Computed values

clean (0001) facet of Ru, reaction [C6H15O3Si]* + HfCp2Me2 → Me* + [C6H15O3Si]Hf(C5H5)2Me* (HfCp2Me2 = bis(cyclopentadienyl)dimethylhafnium) at a full inhibitor layer of trimethoxy(propyl)silane (bound by Si(nPr)(OMe)3 → SiC6H15O3* + ½ H2; 1.9 per nm²), 1.57 nm² surface unit cell, gas-phase pressure of 10 Pa by transition-state theory on rev-vdW-DF2//r2SCAN+rVV10 (remark: not checked against measurements; an unconfirmed saddle; the product can fall back, so it assumes a further step that takes 1 s; with estimated vibrations) → log10 of the net rate per site in s⁻¹, ignoring competing reactions (150 °C) -12.2, log10 of the net rate per site in s⁻¹, ignoring competing reactions (250 °C) -12.5, log10 of the net rate per site in s⁻¹, ignoring competing reactions (350 °C) -12.8
clean (110) facet of W, reaction Hf(NMe2)4 → C8H23HfN4* + H* (by C-H scission; Hf(NMe2)4 = tetrakis(dimethylamido)hafnium) at a full inhibitor layer of butanethiol (bound by BuSH → C4H9S* + ½ H2; 6.1 per nm²), 1.48 nm² surface unit cell, gas-phase pressure of 10 Pa by transition-state theory on optB88-vdW//r2SCAN+rVV10 (remark: not checked against measurements; from a constrained structure, not a true saddle; the final products' energy is unknown; with estimated vibrations) → log10 of the net rate per site in s⁻¹, ignoring competing reactions (150 °C) -84.8, log10 of the net rate per site in s⁻¹, ignoring competing reactions (250 °C) -69.9, log10 of the net rate per site in s⁻¹, ignoring competing reactions (350 °C) -59.7
GaN(0001) surface terminated by OH on three quarters of the top Ga and by H<sub>2</sub>O on the remaining quarter, reaction O-H* + MoO2Cl2 → O-MoOCl2(OH)*, 1.05 nm² surface unit cell, gas-phase pressure of 10 Pa by transition-state theory on r2SCAN+rVV10 (remark: this method missed its lab check on sticking probabilities; includes a rearrangement of the surface; other bonds change too; the polar slab has an unscreened field; the product can fall back, so it assumes a further step that takes 1 s; the slab has a lower form; with estimated vibrations) → log10 of the net rate per site in s⁻¹, ignoring competing reactions (150 °C) -7.1, log10 of the net rate per site in s⁻¹, ignoring competing reactions (250 °C) -6.3, log10 of the net rate per site in s⁻¹, ignoring competing reactions (350 °C) -7.7, log10 of the net rate per site in s⁻¹, ignoring competing reactions (450 °C) -8.8
Si(100)-(2×1), with one NH2 and one H on each dimer, and every NH2 on the same side of the row, reaction N-H* + HfCl4 → N-HfCl3* + HCl, 1.18 nm² cell, gas at 10 Pa by transition-state theory on ωB97M-V//r2SCAN+rVV10 (remark: r2SCAN+rVV10 missed its lab check on sticking probabilities; the adsorbed by-product has given its proton to another atom; with estimated vibrations) → log10 of the net rate per site in s⁻¹, ignoring competing reactions (150 °C) -10.5, log10 of the net rate per site in s⁻¹, ignoring competing reactions (250 °C) -5.4, log10 of the net rate per site in s⁻¹, ignoring competing reactions (350 °C) -2.0, log10 of the net rate per site in s⁻¹, ignoring competing reactions (450 °C) -0.4
Si<sub>0.5</sub>Ge<sub>0.5</sub>(100) with OH on each dimer's Si and H on its Ge, on alternate sides of the row, reaction Ge-H* + Ru(tmm)(CO)3 → Ge-Ru(CO)3(tmm·H)* (Ru(tmm)(CO)3 = tricarbonyl(trimethylenemethane)ruthenium) at a full inhibitor layer of (dimethylamino)trimethylsilane (bound by SiMe3(NMe2) + H* → SiC3H9* + C2H7N; 3.3 per nm²), 1.22 nm² surface unit cell, gas-phase pressure of 10 Pa by transition-state theory on r2SCAN+rVV10 (remark: not checked against measurements; a structure isn't fully relaxed; from a constrained structure, not a true saddle; one random arrangement of the alloy; the final products' energy is unknown; with estimated vibrations) → log10 of the net rate per site in s⁻¹, ignoring competing reactions (150 °C) -51.0, log10 of the net rate per site in s⁻¹, ignoring competing reactions (250 °C) -41.4, log10 of the net rate per site in s⁻¹, ignoring competing reactions (350 °C) -34.9
amorphous Al<sub>2</sub>O<sub>3</sub> film surface with an areal OH density of 7.2/nm², reaction O-H* + SiPh(OMe)3 → O-SiPh(OMe)2* + MeOH (SiPh(OMe)3 = trimethoxy(phenyl)silane), 2.22 nm² surface unit cell, gas-phase pressure of 10 Pa by transition-state theory on rev-vdW-DF2//r2SCAN+rVV10 (remark: this method missed its lab check on sticking probabilities; a higher saddle may lie on the way; an unconfirmed saddle; from a constrained structure, not a true saddle; one patch of a glass that a learned potential made; the saddle may be that of another motion; the slab has a lower form) → log10 of the net rate per site in s⁻¹, ignoring competing reactions (150 °C) -2.0, log10 of the net rate per site in s⁻¹, ignoring competing reactions (250 °C) -2.5, log10 of the net rate per site in s⁻¹, ignoring competing reactions (350 °C) -2.9, log10 of the net rate per site in s⁻¹, ignoring competing reactions (450 °C) -3.2
amorphous HfO<sub>2</sub> film surface with an areal OH density of 6.7/nm², reaction C4H11O3Si* + H2O → Si(nBu)(OH)3 + OH* at a full inhibitor layer of butyltrihydroxysilane (bound by Si(nBu)(OH)3 + OH* → SiC4H11O3* + H2O; 4.2 per nm²), 1.19 nm² surface unit cell, gas-phase pressure of 10 Pa by transition-state theory on r2SCAN+rVV10 (remark: this method missed its lab check on layers' densities and losses; a higher saddle may lie on the way; a lower path may exist; one patch of a glass that a learned potential made; the loss may only thin the layer; the reference surface relaxed to a lower form) → log10 of the net rate per site in s⁻¹, ignoring competing reactions (150 °C) -5.7, log10 of the net rate per site in s⁻¹, ignoring competing reactions (250 °C) -2.7, log10 of the net rate per site in s⁻¹, ignoring competing reactions (350 °C) -1.3, log10 of the net rate per site in s⁻¹, ignoring competing reactions (450 °C) -1.0
clean (111) facet of Cu, reaction HfCp(OMe)3 → Hf(C5H5)(OMe)2* + OMe* (HfCp(OMe)3 = (cyclopentadienyl)trimethoxohafnium) at a full inhibitor layer of acetic acid (bound by AcOH → C2H3O2* + ½ H2; 6.7 per nm²), 1.48 nm² surface unit cell, gas-phase pressure of 10 Pa by transition-state theory on r2SCAN+rVV10 (remark: not checked against measurements; an unconfirmed saddle; the inhibitors move aside, over an unknown barrier; with estimated vibrations) → log10 of the net rate per site in s⁻¹, ignoring competing reactions (150 °C) -21.2, log10 of the net rate per site in s⁻¹, ignoring competing reactions (250 °C) -17.9, log10 of the net rate per site in s⁻¹, ignoring competing reactions (350 °C) -16.1
methylated a-SiO<sub>2</sub> (SiOCH model) with 2.8 Si-CH<sub>3</sub> and 1.4 OH per nm², reaction O-[C3H9Si]* + AlHMe2 → O-AlHMe* + [C3H9Si]Me (AlHMe2 = hydridodimethylaluminium) at a full inhibitor layer of (dimethylamino)trimethylsilane (bound by SiMe3(NMe2) + H* → SiC3H9* + C2H7N; 0.7 per nm²), 1.45 nm² surface unit cell, gas-phase pressure of 10 Pa by transition-state theory on ωB97M-V//r2SCAN+rVV10 (remark: not checked against measurements; one patch of a glass that a learned potential made; the slab may have a lower form; with estimated vibrations) → log10 of the net rate per site in s⁻¹, ignoring competing reactions (150 °C) -9.1, log10 of the net rate per site in s⁻¹, ignoring competing reactions (250 °C) -7.9, log10 of the net rate per site in s⁻¹, ignoring competing reactions (350 °C) -7.0
(0001) surface of wurtzite CoO bearing 5.7 bridging OH groups per square nanometre, representing cobalt native oxide, reaction OH* + EtOH → OEt* + H2O (EtOH = ethanol), 1.40 nm² surface unit cell, gas-phase pressure of 10 Pa by transition-state theory on HSE06-D3(BJ)//r2SCAN+rVV10 (remark: r2SCAN+rVV10 missed its lab check on sticking probabilities; an upper limit; includes a rearrangement of the surface; no saddle was found) → log10 of the net rate per site in s⁻¹, ignoring competing reactions (150 °C) 4.6, log10 of the net rate per site in s⁻¹, ignoring competing reactions (250 °C) 4.5, log10 of the net rate per site in s⁻¹, ignoring competing reactions (350 °C) 4.4, log10 of the net rate per site in s⁻¹, ignoring competing reactions (450 °C) 4.4
TiN (100), bare, reaction [C8H18O3P]* + Ru(tmm)(CO)3 → [C8H18O3P]Ru(tmm)(CO)2* + CO (Ru(tmm)(CO)3 = tricarbonyl(trimethylenemethane)ruthenium) at a full inhibitor layer of octylphosphonic acid (bound by OctPO3H2 → PC8H18O3* + ½ H2; 5.0 per nm²), 1.78 nm² surface unit cell, gas-phase pressure of 10 Pa by transition-state theory on r2SCAN+rVV10 (remark: not checked against measurements; from a constrained structure, not a true saddle; the final products' energy is unknown; with estimated vibrations) → log10 of the net rate per site in s⁻¹, ignoring competing reactions (150 °C) -47.3, log10 of the net rate per site in s⁻¹, ignoring competing reactions (250 °C) -38.7, log10 of the net rate per site in s⁻¹, ignoring competing reactions (350 °C) -32.9
TiC (100), bare, reaction MoOCl4 → MoCl4* + O*, 1.21 nm² surface unit cell, gas-phase pressure of 10 Pa by transition-state theory on optB88-vdW//r2SCAN+rVV10 (remark: r2SCAN+rVV10 missed its lab check on sticking probabilities; with estimated vibrations) → log10 of the net rate per site in s⁻¹, ignoring competing reactions (150 °C) -7.4, log10 of the net rate per site in s⁻¹, ignoring competing reactions (250 °C) -3.5, log10 of the net rate per site in s⁻¹, ignoring competing reactions (350 °C) -0.9, log10 of the net rate per site in s⁻¹, ignoring competing reactions (450 °C) 1.0
amorphous MoO3 with 4.1 OH per nm² (a model of molybdenum's native oxide), carrying the product of Ru(PhEt)(Et-chd) → Ru(PhEt)* + Et-chd, reaction Ru(PhEt)* + H2 → Ru(H2)* + PhEt, 1.46 nm² surface unit cell, gas-phase pressure of 10 Pa by transition-state theory on HSE06-D3(BJ)//r2SCAN+rVV10 (remark: not checked against measurements; a lower path may exist; a structure isn't fully relaxed; from a constrained structure, not a true saddle; includes a rearrangement of the surface; its electronic state is in doubt; one patch of a glass that a learned potential made; the precursor's own reaction is doubtful; with estimated vibrations) → log10 of the net rate per site in s⁻¹, ignoring competing reactions (150 °C) -4.0, log10 of the net rate per site in s⁻¹, ignoring competing reactions (250 °C) -2.1, log10 of the net rate per site in s⁻¹, ignoring competing reactions (350 °C) -1.1, log10 of the net rate per site in s⁻¹, ignoring competing reactions (450 °C) -0.4
amorphous WO3 with 4.1 OH per nm² (a model of tungsten's native oxide), reaction Mo(MeCp)(CO)2(NO) → Mo(MeCp)(CO)(NO)* + CO (Mo(MeCp)(CO)2(NO) = dicarbonyl(methylcyclopentadienyl)(nitrosyl)molybdenum), 1.46 nm² cell, gas at 10 Pa by transition-state theory on r2SCAN+rVV10 (remark: this method missed its lab check on sticking probabilities; a lower path may exist; one patch of a glass that a learned potential made; with estimated vibrations) → log10 of the net rate per site in s⁻¹, ignoring competing reactions (150 °C) -7.9, log10 of the net rate per site in s⁻¹, ignoring competing reactions (250 °C) -6.7, log10 of the net rate per site in s⁻¹, ignoring competing reactions (350 °C) -5.8, log10 of the net rate per site in s⁻¹, ignoring competing reactions (450 °C) -5.2
hydroxylated monoclinic ZrO2(-111), with 4.5 bridging OH per nm², reaction O-H* + Zr(NMe2)4 → O-Zr(NMe2)3* + HNMe2 (Zr(NMe2)4 = tetrakis(dimethylamido)zirconium) at a full inhibitor layer of butanethiol (bound by BuSH + OH* → C4H9S* + H2O; 3.0 per nm²), less one molecule per cell,, 1.33 nm² cell, gas at 10 Pa by transition-state theory on r2SCAN+rVV10 (remark: not checked against measurements; an unconfirmed saddle; other bonds change too; with estimated vibrations) → log10 of the net rate per site in s⁻¹, ignoring competing reactions (150 °C) 4.1, log10 of the net rate per site in s⁻¹, ignoring competing reactions (250 °C) 2.4, log10 of the net rate per site in s⁻¹, ignoring competing reactions (350 °C) 0.7
Mo(110)-(2×1)-O (0.5 ML, threefold hollow sites), reaction Ru(tmm)(CO)3 → Ru(tmm)(CO)2* + CO* (Ru(tmm)(CO)3 = tricarbonyl(trimethylenemethane)ruthenium), 1.12 nm² surface unit cell, gas-phase pressure of 10 Pa by transition-state theory on rev-vdW-DF2//r2SCAN+rVV10 (remark: this method missed its lab check on sticking probabilities; a lower, reacted state exists; the product can fall back, so it assumes a further step that takes 1 s) → log10 of the net rate per site in s⁻¹, ignoring competing reactions (150 °C) -4.9, log10 of the net rate per site in s⁻¹, ignoring competing reactions (250 °C) -6.9, log10 of the net rate per site in s⁻¹, ignoring competing reactions (350 °C) -8.2, log10 of the net rate per site in s⁻¹, ignoring competing reactions (450 °C) -9.2
amorphous Si<sub>2</sub>N<sub>2</sub>O substrate exposing 1.7 NH<sub>2</sub>, 3.4 OH and 3.4 NH sites per square nanometer, reaction N-H* + Hf(MeCp)2Me(OMe) → N-Hf(MeCp)2Me* + MeOH (Hf(MeCp)2Me(OMe) = methoxo(methyl)bis(methylcyclopentadienyl)hafnium), 1.18 nm² surface unit cell, gas-phase pressure of 10 Pa by transition-state theory on ωB97M-V//r2SCAN+rVV10 (remark: r2SCAN+rVV10 missed its lab check on sticking probabilities; its edge-sharing tetrahedra may be unusually reactive; one patch of a glass that a learned potential made; the slab has a lower form; with estimated vibrations) → log10 of the net rate per site in s⁻¹, ignoring competing reactions (150 °C) -5.9, log10 of the net rate per site in s⁻¹, ignoring competing reactions (250 °C) -5.5, log10 of the net rate per site in s⁻¹, ignoring competing reactions (350 °C) -5.2, log10 of the net rate per site in s⁻¹, ignoring competing reactions (450 °C) -5.0
bare CoSi2(111), ending in a Si-Co-Si trilayer, reaction [C6H5N]H* + Hf(NMe2)4 → [C6H5N]Hf(NMe2)3* + HNMe2 (Hf(NMe2)4 = tetrakis(dimethylamido)hafnium) at a full inhibitor layer of aniline (bound by aniline → C6H6N* + H*; 3.6 per nm²), less one molecule per cell,, 1.10 nm² cell, gas at 10 Pa by transition-state theory on optB88-vdW//r2SCAN+rVV10 (remark: not checked against measurements; an unconfirmed saddle; the true top may be higher; with estimated vibrations) → log10 of the net rate per site in s⁻¹, ignoring competing reactions (150 °C) -3.7, log10 of the net rate per site in s⁻¹, ignoring competing reactions (250 °C) -4.5, log10 of the net rate per site in s⁻¹, ignoring competing reactions (350 °C) -5.0
bare C54-TiSi2(001), reaction HfCp(OMe)3 → Hf(OMe)3* + C5H5* (HfCp(OMe)3 = (cyclopentadienyl)trimethoxohafnium), 1.57 nm² cell, gas at 10 Pa by transition-state theory on rev-vdW-DF2//r2SCAN+rVV10 (remark: this method missed its lab check on sticking probabilities; a higher saddle may lie on the way; other bonds change too; the product can fall back, so it assumes a further step that takes 1 s; the saddle may be that of another motion; the slab has a lower form; with estimated vibrations) → log10 of the net rate per site in s⁻¹, ignoring competing reactions (150 °C) -0.8, log10 of the net rate per site in s⁻¹, ignoring competing reactions (250 °C) -0.5, log10 of the net rate per site in s⁻¹, ignoring competing reactions (350 °C) -0.3, log10 of the net rate per site in s⁻¹, ignoring competing reactions (450 °C) -0.1
disordered RuO<sub>2</sub> adlayer on Ru(0001) with surface OH coverage of 3.8 per nm² (model of native RuOx on Ru), reaction C6H6N* + H2 → aniline + H* at a full inhibitor layer of aniline (bound by aniline + OH* → C6H6N* + H2O; 3.8 per nm²), 1.57 nm² surface unit cell, gas-phase pressure of 10 Pa by transition-state theory on optB88-vdW//r2SCAN+rVV10 (remark: r2SCAN+rVV10 missed its lab check on layers' densities and losses; its electronic state is in doubt; one patch of a glass that a learned potential made) → log10 of the net rate per site in s⁻¹, ignoring competing reactions (150 °C) -5.1, log10 of the net rate per site in s⁻¹, ignoring competing reactions (250 °C) -3.5, log10 of the net rate per site in s⁻¹, ignoring competing reactions (350 °C) -2.6, log10 of the net rate per site in s⁻¹, ignoring competing reactions (450 °C) -1.9
a-Si<sub>3</sub>N<sub>4</sub> with an areal density of 4.3 per nm² for NH<sub>2</sub> and 4.3 per nm² for NH, reaction [C7H5O2]* + MoO2Cl2 → Cl* + [C7H5O2]MoO2Cl at a full inhibitor layer of benzoic acid (bound by PhCOOH + NH2* → C7H5O2* + NH3; 4.3 per nm²), less one molecule per cell,, 1.16 nm² surface unit cell, gas-phase pressure of 10 Pa by transition-state theory on r2SCAN+rVV10 (remark: not checked against measurements; an unconfirmed saddle; its edge-sharing tetrahedra may be unusually reactive; one patch of a glass that a learned potential made; the slab has a lower form; with estimated vibrations) → log10 of the net rate per site in s⁻¹, ignoring competing reactions (250 °C) -13.7, log10 of the net rate per site in s⁻¹, ignoring competing reactions (400 °C) -10.8, log10 of the net rate per site in s⁻¹, ignoring competing reactions (550 °C) -8.9
non-crystalline Ta<sub>2</sub>O<sub>5</sub> with 4.7 OH nm⁻², on which O-H* + MoOF<sub>4</sub> → O-MoOF<sub>3</sub>* + HF has taken place, reaction MoOF3* + H2 → MoHF3(OH)*, 1.27 nm² surface unit cell, gas-phase pressure of 10 Pa by transition-state theory on HSE06-D3(BJ)//r2SCAN+rVV10 (remark: not checked against measurements; one patch of a glass that a learned potential made; the precursor's own reaction is doubtful; the product can fall back, so it assumes a further step that takes 1 s; the slab has a lower form; with estimated vibrations) → log10 of the net rate per site in s⁻¹, ignoring competing reactions (150 °C) -25.1, log10 of the net rate per site in s⁻¹, ignoring competing reactions (250 °C) -21.5, log10 of the net rate per site in s⁻¹, ignoring competing reactions (350 °C) -19.7, log10 of the net rate per site in s⁻¹, ignoring competing reactions (450 °C) -18.4